Calculated properties

According to MACE-MPA-0 (machine-learned potential), TlRuBa2O6 (Fm-3m, cubic) (remark: not the ground state) has a minimum optical phonon frequency ω_min at the Γ point (imaginary modes negative) of -115.2 cm⁻¹.

According to vdW-DF, V2WS6 (R-3, rhombohedral) has a volume of 19.4 Å3/atom.